DFT results

Formula, Symmetry, Theory, Remark, Result, experiment
AuC4N3, P21/m, r2SCAN+D4, without LO-TO splitting, highest zone-center phonon 2332 cm⁻¹, -
CrTe2Cl, Cmcm, r2SCAN+rVV10, -, volume 28.2 Å³ per atom, -
Be3Pd2Y, R-3m, DFT-PBEsol, -, formation energy -0.23 eV per atom, -
Ca3GeTe4, R3m, DFT-r2SCAN, -, "hole mass in the heaviest direction 0.55 mₑ; density-of-states mass of the holes 0.42 mₑ; holes' distance to the next band at their edge 1.18 eV; holes' least distance to the next band, among the states near their edge 1.03 eV; greatest mass of either carrier in any direction 0.55 mₑ", -
Y2Si2O22P6, R-3c, DFT-r2SCAN, -, density 2.74 g/cm³; energy above competing phases 13 meV/atom; cohesive energy 5.93 eV/atom, -
SnInCsTe4, I-4, DFT-HSE06, -, calculated band gap 1.65 eV, -
RhCaRbH6, F-43m, DFT-r2SCAN, -, static dielectric constant 13.9, -
ordered Ta0.5Nb1.5O5, P1, "r2SCAN, of the electrons alone, at long wavelengths", -, refractive index 2.350; birefringence 0.263, -
LiNa6P5O16, Cc, r2SCAN+rVV10, -, calculated least direct gap 5.43 eV, -
PaAs2, P4/nmm, DFT-r2SCAN, -, phonon-limited resistivity at 300 K along the best direction in r2SCAN 22.97 μΩ cm, -
GeO2, P-31m, DFT-HSE06, -, calculated band gap 5.55 eV, GeO2 (amorphous): optical gap = 5.63 eV
Sr2GaTaO6, I4/m, r2SCAN+rVV10, -, calculated least direct gap 4.62 eV, -
NiAs-type SnIr, -, DFT-r2SCAN, -, formation energy -0.25 eV per atom, -
Be3CuTa2, R-3m, DFT-r2SCAN, the magnetic order is undecided, largest atomic moment 0.26 μB; magnetisation 0.00 T; size of the spin polarisation at Fermi level 0.0 %; lead of parallel spins over the best other order -3 meV per magnetic atom, -
Au3Rb2, Immm, "r2SCAN+rVV10, from the optical spectrum", -, plasma energy of the free electrons 4.07 eV, -
PtO, P42/mmc, r2SCAN+rVV10, -, density 13.76 g/cm³; energy above competing phases 108 meV/atom; cohesive energy 4.90 eV/atom; states at Fermi level 0.12 per eV per atom, "density = 14.1 g/cm³ (tetragonal, 298 K)"